Simulation summary

At the Stillinger-Weber (force field) level, Zn6TeSe5 (space group C2) shows a bulk modulus of 90 GPa.